{"formula": "Y2Pt4InAl", "case": "(10-10) thin film, ≈8 Å thick, Pt → Ni substitution at the outermost Pt sites", "xc": "HSE06", "vacuum work function [eV]": 3.49}
{"formula": "AuGa (11-20) surface", "sg": "P6_3/mmc, No. 194", "case": "d_slab = 5.8 Å", "xc": "r2SCAN+SOC", "vacuum work function [eV]": 4.41}
{"formula": "Ir4Co5", "sg": "I4/mmm", "case": "(110) surface, 11.0 Å film", "xc": "LDA", "vacuum work function [eV]": 4.93}
{"formula": "Au3In5Sn", "case": "(010) thin film, approximately 14 Å thick, {110} in cubic notation, with antimony replacing the outermost indium", "xc": "r2SCAN", "vacuum work function [eV]": 4.34}
{"formula": "Ta3Mo4", "sg": "R-3m", "case": "(0001) surface, 19.5 Å film", "xc": "HISS", "vacuum work function [eV]": 3.91}
{"formula": "Ca5Mg4Y (101) surface", "sg": "P4/mmm, No. 123", "case": "d_slab = 3.8 Å", "xc": "PBEsol", "vacuum work function [eV]": 3.07}
{"formula": "RhPtCu4 (110) surface", "sg": "P4/mmm, No. 123", "case": "d_slab = 5.7 Å", "xc": "PBEsol", "vacuum work function [eV]": 5.13}
{"formula": "Ti5Se4 (001) surface", "sg": "I4/m, No. 87", "case": "d_slab = 6.9 Å", "xc": "HSEsol", "vacuum work function [eV]": 3.84}
{"formula": "Y2NiAl4Si2 (101) surface", "sg": "I4/mmm, No. 139", "case": "d_slab = 8.0 Å", "xc": "r2SCAN", "vacuum work function [eV]": 3.98}
{"formula": "RhCoP (100) surface", "sg": "P4/nmm, No. 129", "case": "d_slab = 8.7 Å", "xc": "r2SCAN", "vacuum work function [eV]": 4.94}
{"formula": "Ag3SeF2 (010) surface", "sg": "Immm, No. 71", "case": "d_slab = 5.2 Å", "xc": "r2SCAN+SOC", "remark": "doubtful", "vacuum work function [eV]": 5.33}
{"formula": "hcp Ru", "sg": "P63/mmc", "case": "(10-11) surface, 10.2 Å film", "xc": "MS-B86bl", "vacuum work function [eV]": 4.84, "experiment": "Ru (hcp, P63/mmc): work function = 4.71 eV (298 K)"}
{"formula": "La4Cu2O (100) surface", "sg": "I4/mmm, No. 139", "case": "d_slab = 4.9 Å", "xc": "r2SCAN", "vacuum work function [eV]": 2.53}
{"formula": "ZrTiN2", "sg": "P-3m1", "case": "(10-10) surface, 3.6 Å film", "xc": "LDA", "vacuum work function [eV]": 3.61}
{"formula": "YZrAs (100) surface", "sg": "P4/nmm, No. 129", "case": "d_slab = 6.1 Å", "xc": "PBEsol", "vacuum work function [eV]": 3.58}
{"formula": "IrRh3", "case": "(111) film, about 11 Å thick", "xc": "HSE06", "vacuum work function [eV]": 5.16}